{"compound": "Ca3Mg4Sc", "space_group": "P4/mmm", "system": "(110) surface, 13.4 Å film", "method": "r2SCAN+D3(BJ)", "γ_surf [J/m2]": 0.8}
{"compound": "Y4Ga2N", "space_group": "I4/mmm", "system": "(001) surface, 14.8 Å film", "method": "PET-OMat-S (machine-learned potential)", "γ_surf [J/m2]": 0.5}
{"compound": "CaAu2Al", "space_group": "Pnma", "system": "(100) surface, 3.7 Å film", "method": "r²SCAN", "γ_surf [J/m2]": 1.0}
{"compound": "La2AsBi", "space_group": "R-3m", "system": "(10-10) surface, 7.7 Å film", "method": "HSE06", "remark": "doubtful: it includes the strain energy of another functional's geometry", "γ_surf [J/m2]": 1.1}
{"compound": "ZrAg2(100) surface", "space_group": "I4/mmm", "system": "8.8 Å thick", "method": "PET-OMAD-S (machine-learned potential)", "γ_surf [J/m2]": 1.8}
{"compound": "Y3Cu2Al(110) surface", "space_group": "P4/mmm", "system": "7.3 Å thick", "method": "LDA", "remark": "doubtful: it includes the strain energy of another functional's geometry", "γ_surf [J/m2]": 1.3}
{"compound": "Mg6Si2N", "space_group": "Fm-3m", "system": "(111) surface, 14.6 Å film", "method": "HSE06", "remark": "doubtful: it includes the strain energy of another functional's geometry", "γ_surf [J/m2]": 0.7}
{"compound": "HfNiSi3", "space_group": "Cmmm", "system": "(010) surface, 10.1 Å film", "method": "r2SCAN+rVV10", "γ_surf [J/m2]": 2.1}